Simulation summary

dissociative attachment of a free electron to AsH2Br (gas phase, products AsH2⁻ and Br) | ωB97M-V//ωB97X-D3(BJ) (remark: not checked against measurements) | thermochemical threshold at 0 K 1.33 eV
gas-phase ion-pair formation e⁻ + BCl(OMe) → BCl⁻ + OCH3⁺ (rearranged) + e⁻ | r2SCAN-D4//ωB97X-D3(BJ) (remark: not checked against measurements) | thermochemical threshold at 0 K 11.56 eV
the gas-phase dissociative ionization e⁻ + CS → C + S⁺ + 2 e⁻ | CCSD(T)//ωB97X-D3(BJ) (remark: not checked against measurements) | thermochemical threshold at 0 K 17.49 eV
the gas-phase dissociative ionization e⁻ + TiF3(NH2) → TiF3 + NH2⁺ + 2 e⁻ | PBE0-D3(BJ)//ωB97X-D3(BJ) (remark: not checked against measurements) | thermochemical threshold at 0 K 14.55 eV
the gas-phase dissociative electron attachment e⁻ + HfMe(NMe2)2 → Hf(NMe2)2⁻ + CH3 | B2GP-PLYP-D3(BJ)//ωB97X-D3(BJ) (remark: not checked against measurements) | thermochemical threshold at 0 K 2.97 eV
GeF3(OH2) + F⁺ + 2e⁻ channel in the electron ionization of gas-phase GeF4(OH2) | PBE0-D3(BJ)//ωB97X-D3(BJ) (remark: not checked against measurements) | thermochemical threshold at 0 K 22.43 eV
gas-phase dissociative ionization e⁻ + SnMe3Ph → SnMe2Ph + CH3⁺ + 2 e⁻ | B2GP-PLYP-D3(BJ)//ωB97X-D3(BJ) (remark: not checked against measurements) | thermochemical threshold at 0 K 12.68 eV
SbBr + O⁺ + 2e⁻ channel in the electron ionization of gas-phase SbOBr | r2SCAN-D4//ωB97X-D3(BJ) (remark: not checked against measurements) | thermochemical threshold at 0 K 18.16 eV
the gas-phase dissociative electron attachment e⁻ + CrO2F → CrOF + O⁻ | PBE0-D3(BJ)//ωB97X-D3(BJ) (remark: not checked against measurements) | thermochemical threshold at 0 K 2.88 eV
gas-phase dissociative electron attachment e⁻ + P(tBu)Cl2 → PCl2 + tBu⁻ | r2SCAN-D4//ωB97X-D3(BJ) (remark: not checked against measurements) | thermochemical threshold at 0 K 2.62 eV
dipolar dissociation (DD) channel e⁻ + GaF(OH)2 → F⁻ + [Ga(OH)2]⁺ + e⁻ (gas phase) | CCSD(T)//ωB97X-D3(BJ) (remark: not checked against measurements) | thermochemical threshold at 0 K 9.87 eV
gas-phase dissociative ionization e⁻ + Rh(EtCp)(CO)2 → Rh(CO)2 + EtCp⁺ + 2 e⁻ | B2GP-PLYP-D3(BJ)//ωB97X-D3(BJ) (remark: not checked against measurements; a ground state's spin is unsure) | thermochemical threshold at 0 K 11.93 eV
gas-phase dissociative electron attachment e⁻ + Hf(CH2Ph)Cl3 → HfCl3⁻ + CH2Ph | PBE0-D3(BJ)//ωB97X-D3(BJ) (remark: not checked against measurements) | thermochemical threshold at 0 K 1.73 eV
In⁺ + H2O + 2e⁻ product channel in the electron ionization of gas-phase In(OH2) | B2GP-PLYP-D3(BJ)//ωB97X-D3(BJ) (remark: not checked against measurements) | thermochemical threshold at 0 K 5.86 eV
gas-phase dissociative electron attachment e⁻ + InH2(OiPr) → InH(OiPr) + H⁻ | PBE0-D3(BJ)//ωB97X-D3(BJ) (remark: not checked against measurements) | thermochemical threshold at 0 K 2.20 eV
the gas-phase ion-pair formation e⁻ + InH(NH3) → In(NH3)⁺ + H⁻ + e⁻ | CCSD(T)//ωB97X-D3(BJ) (remark: not checked against measurements) | thermochemical threshold at 0 K 6.76 eV
gas-phase dissociative ionization e⁻ + Ru(EtCp)Me(CO)2 → RuMe(CO)2 + EtCp⁺ + 2 e⁻ | r2SCAN-D4//ωB97X-D3(BJ) (remark: not checked against measurements; a ground state's spin is unsure) | thermochemical threshold at 0 K 11.80 eV
OH⁻ formation from gaseous AsH(OH) by electron-induced ion-pair dissociation, leaving AsH⁺ | ωB97M-V//ωB97X-D3(BJ) (remark: not checked against measurements) | thermochemical threshold at 0 K 10.99 eV
gas-phase dissociative ionization e⁻ + SnMe2F → SnMeF + CH3⁺ + 2 e⁻ | B2GP-PLYP-D3(BJ)//ωB97X-D3(BJ) (remark: not checked against measurements) | thermochemical threshold at 0 K 11.00 eV
gas-phase ion-pair formation e⁻ + PMe2(NHMe) → PMe(NHMe)⁺ + CH3⁻ + e⁻ | B2GP-PLYP-D3(BJ)//ωB97X-D3(BJ) (remark: not checked against measurements) | thermochemical threshold at 0 K 9.27 eV
gas-phase ion-pair formation e⁻ + Mo(iPr)F5 → MoF5⁻ + iPr⁺ + e⁻ | r2SCAN-D4//ωB97X-D3(BJ) (remark: not checked against measurements) | thermochemical threshold at 0 K 5.75 eV
PbCl2⁺ formation from gas-phase PbOCl2 (e⁻ + PbOCl2 → PbCl2⁺ + O + 2e⁻) | B2GP-PLYP-D3(BJ)//ωB97X-D3(BJ) (remark: not checked against measurements) | thermochemical threshold at 0 K 10.80 eV
gas-phase dissociative ionization e⁻ + SiMe3(SH) → SiMe3 + SH⁺ + 2 e⁻ | r2SCAN-D4//ωB97X-D3(BJ) (remark: not checked against measurements) | thermochemical threshold at 0 K 14.24 eV
the gas-phase ion-pair formation e⁻ + SiHCl2I → SiCl2I⁺ + H⁻ + e⁻ | r2SCAN-D4//ωB97X-D3(BJ) (remark: not checked against measurements) | thermochemical threshold at 0 K 10.57 eV
the gas-phase dissociative electron attachment e⁻ + BH2I → BH2 + I⁻ | B2GP-PLYP-D3(BJ)//ωB97X-D3(BJ) (remark: not checked against measurements) | thermochemical threshold at 0 K 0.71 eV
gas-phase dissociative ionization e⁻ + SiCl3(OSiMe3) → SiCl3⁺ + OSiMe3 + 2 e⁻ | r2SCAN-D4//ωB97X-D3(BJ) (remark: not checked against measurements) | thermochemical threshold at 0 K 13.52 eV
gas-phase EI fragmentation Au(NH3) + e⁻ → [NH3]⁺ + Au + 2e⁻ | CCSD(T)//ωB97X-D3(BJ) (remark: not checked against measurements) | thermochemical threshold at 0 K 10.66 eV
ReO2Cl⁺ formation from gas-phase ReO2Cl2 (e⁻ + ReO2Cl2 → ReO2Cl⁺ + Cl + 2e⁻) | r2SCAN-D4//ωB97X-D3(BJ) (remark: not checked against measurements) | thermochemical threshold at 0 K 13.02 eV
the gas-phase dissociative electron attachment e⁻ + iPrNH2 → iPr + NH2⁻, parent molecule: isopropylamine | r2SCAN-D4//ωB97X-D3(BJ) (remark: not checked against measurements) | thermochemical threshold at 0 K 2.69 eV
the gas-phase dissociative ionization e⁻ + SnCl3(OSiH3) → SnCl3⁺ + SiH3O + 2 e⁻ | B2GP-PLYP-D3(BJ)//ωB97X-D3(BJ) (remark: not checked against measurements) | thermochemical threshold at 0 K 12.55 eV
W(CF3)Cl4 + Cl⁺ + 2e⁻ channel in the electron ionization of gas-phase W(CF3)Cl5 | B2GP-PLYP-D3(BJ)//ωB97X-D3(BJ) (remark: not checked against measurements) | thermochemical threshold at 0 K 15.25 eV
gas-phase ion-pair formation e⁻ + B(allyl)Me2 → BMe2⁺ + allyl⁻ + e⁻ | PBE0-D3(BJ)//ωB97X-D3(BJ) (remark: not checked against measurements) | thermochemical threshold at 0 K 9.23 eV